ScFe2Si2 in Pbcm by r²SCAN -> total magnetic moment per atom 0.00 μB/atom
Pd5BiSe2 in I4/mmm by r²SCAN -> total magnetic moment per atom 0.00 μB/atom
Ca3GeN in Pm-3m by r²SCAN (remark: the magnetic order is undecided) -> total magnetic moment per atom 0.10 μB/atom
Hg5Te4S in P3m1 by r²SCAN+rVV10 -> total magnetic moment per atom 0.00 μB/atom
K2NaMnO4 in P21/m by r²SCAN+U (remark: the magnetic order is undecided) -> total magnetic moment per atom 0.25 μB/atom
Ba2CrVO6 in P63/mmc by r²SCAN+U -> total magnetic moment per atom 0.00 μB/atom
Rh8Zn5B4 in Cmmm by r²SCAN -> total magnetic moment per atom 0.00 μB/atom
wurtzite-derived Mg2SbN3 by r²SCAN -> total magnetic moment per atom 0.00 μB/atom